Calculated properties

LiAlP₂S₆, Se-on-P substitution (Se(P)) in a sheet, 1 of 8 replaced
functional: HSE06
remark: doubtful: it includes the strain energy of another functional's geometry
ΔE_sub: 3.57 eV

Sr₂AgGeSi₂ [No. 69], Ga-on-Si substitution (Ga(Si)), 1 of 8 replaced
functional: HSE06
ΔE_sub: 0.09 eV

Ni₄AuAl₃ [No. 123], In-on-Al substitution (In(Al)) (site 1 of 3), 1 of 12 replaced
functional: PET-OMat-S (machine-learned potential)
ΔE_sub: 1.77 eV

Mg₃YRhNi₇ [No. 8], Cd-on-Mg substitution (Cd(Mg)) (next to 1 Mg, 9 Ni, 3 Rh and 3 Y), 1 of 9 replaced
functional: PBEsol
ΔE_sub: 0.45 eV

PdCuAl₂ [No. 225], Ni-on-Pd substitution (Ni(Pd)), 1 of 8 replaced
functional: rMS-RPBEl
remark: doubtful: it includes the strain energy of another functional's geometry
ΔE_sub: 0.61 eV

orthorhombic Cd₂SnO₄, Ca-on-Sn substitution (Ca(Sn)), 1 of 4 replaced
functional: r2SCAN+D3(BJ)
ΔE_sub: 1.91 eV

ordered Sn₀.₂₅Si₀.₂₅Ge₀.₅ [No. 115], C-on-Ge substitution (C(Ge)) (next to 4 Si), 1 of 16 replaced
functional: GAM
ΔE_sub: 2.97 eV

Y₆Zn₅Sn [No. 12], Ni-on-Zn substitution (Ni(Zn)) (site 2 of 3), 1 of 10 replaced
functional: MACE-MPA-0 (machine-learned potential)
ΔE_sub: 0.06 eV

Ti₂C [No. 141], Fe-on-Ti substitution (Fe(Ti)), 1 of 16 replaced
functional: r²SCAN
remark: doubtful: it includes the strain energy of another functional's geometry
ΔE_sub: 2.17 eV

fluorite-type PtSn2 [Fm-3m], V substituting for Sn, 1 in 16
functional: MS2
remark: doubtful: it includes the strain energy of another functional's geometry
ΔE_sub: 0.47 eV

Mg₃BN₃ [No. 194], P-on-N substitution (P(N)) (5-fold site), 1 of 24 replaced
functional: r²SCAN
ΔE_sub: 2.54 eV

Ta₂Fe₃Ni [No. 166], Mo-on-Ta substitution (Mo(Ta)), 1 of 8 replaced
functional: PBEsol
ΔE_sub: 0.65 eV

Co2HfSi2 [I4/mmm], Al substituting for Si, 1 in 10
functional: OFR2
remark: doubtful: it includes the strain energy of another functional's geometry
ΔE_sub: 1.10 eV

Ba₃SnO [No. 74], N-on-O substitution (N(O)), 1 of 6 replaced
functional: MACE-MPA-0 (machine-learned potential)
ΔE_sub: 4.12 eV

NiAu₅In₄ [No. 2], Ga-on-In substitution (Ga(In)) (next to 4 Au and 2 Ni), 1 of 12 replaced
functional: PET-OMat-S (machine-learned potential)
remark: doubtful: it relaxed to a cell whose proportions differ from the given one's by over 8%
ΔE_sub: 0.05 eV

Cr3Si-type Mo₃Si, Sb-on-Si substitution (Sb(Si)), 1 of 8 replaced
functional: r2SCAN+D3(BJ)-ATM
ΔE_sub: 1.88 eV

RaAs₃ [No. 12], Rb-on-Ra substitution (Rb(Ra)), 1 of 8 replaced
functional: PBEsol
ΔE_sub: 1.30 eV

BaCuSi₂P₃ [No. 11], La-on-Ba substitution (La(Ba)), 1 of 6 replaced
functional: HSE06
remark: doubtful: it includes the strain energy of another functional's geometry
ΔE_sub: 1.01 eV

InGaAs2 [I-42m], Ge substituting for In (site 1 of 2), 1 in 8
functional: r2SCAN+D3(BJ)-ATM
remark: doubtful: it includes the strain energy of another functional's geometry
ΔE_sub: 1.32 eV

B2 PdIn, Y-on-Pd substitution (Y(Pd)), 1 of 16 replaced
functional: r2SCAN+SOC
ΔE_sub: 1.04 eV

GaN, vanadium-on-Ga substitution, 1 of 24 replaced
functional: r²SCAN
ΔE_sub: 0.01 eV

CsCaAt₃ [No. 194], Rb-on-Cs substitution (Rb(Cs)), 1 of 6 replaced
functional: r2SCAN+rVV10
remark: doubtful: it includes the strain energy of another functional's geometry
ΔE_sub: 0.39 eV

MgRh₃B [No. 5], Cu-on-Mg substitution (Cu(Mg)), 1 of 6 replaced
functional: PBEsol
ΔE_sub: 1.31 eV

LaRhAgGa₂ [No. 67], Cu-on-Ag substitution (Cu(Ag)), 1 of 6 replaced
functional: HSE06
remark: doubtful: it includes the strain energy of another functional's geometry
ΔE_sub: -0.31 eV